DFT results

LaHg$_3$Al intermetallic (I4mm, tetragonal), -1% biaxial strain in the (001) plane / DFT-PBEsol (remark: without LO-TO splitting) / highest Γ-point phonon frequency: 311 cm^-1
Mg$_2$SrSb$_2$O$_8$ (R$\bar{3}$, rhombohedral), on the lattice of SrMg2P2O8 / r²SCAN+D3(BJ) (remark: without LO-TO splitting) / highest Γ-point phonon frequency: 878 cm^-1
BiFr$_4$AsSb$_4$ (Fmm2, orthorhombic) / DFT-PBEsol (remark: without LO-TO splitting) / highest Γ-point phonon frequency: 232 cm^-1
Cu2CdGeTe4 (I-42m), +0.8% uniaxial strain along [001] / DFT-r2SCAN (remark: without LO-TO splitting) / highest Γ-point phonon frequency: 222 cm^-1
rubidium copper iodide (Rb$_3$CuI$_2$) (Immm, orthorhombic), +1% biaxial strain in the (001) plane / SG4 (remark: without LO-TO splitting) / highest Γ-point phonon frequency: 74 cm^-1
Ca$_3$Pd$_2$ intermetallic (Immm, orthorhombic) / DFT-HSE06 (remark: without LO-TO splitting) / highest Γ-point phonon frequency: 206 cm^-1
ordered GeS$_{1.25}$Se$_{0.75}$ (Pm, monoclinic), on the lattice of Pt4S5Se3 / r²SCAN+D3(BJ) (remark: without LO-TO splitting) / highest Γ-point phonon frequency: 355 cm^-1
V$_4$Rh intermetallic (C2/m, monoclinic) / DFT-r2SCAN (remark: without LO-TO splitting) / highest Γ-point phonon frequency: 306 cm^-1